{"compound": "amorphous InGaZnO4 with a low mass density of 5.24 g cm⁻³", "system": "O atom (bonded to 1 Ga and 3 Zn; 3.39 Å from the defect) at an O vacancy holding one H (charge +1; as H on metal; the missing O was bonded to 2 In and 2 Zn; nearest metals In at 2.2 Å, Zn at 2.3 Å, Zn at 3.2 Å, In at 3.3 Å and Ga at 3.5 Å)", "method": "DFT-r2SCAN", "remark": "such values missed their lab check; a learned potential made the glass; includes a lasting rearrangement of the glass", "NQCC C_Q for ¹⁷O [MHz]": -2.96, "EFG asymmetry parameter η": 0.16}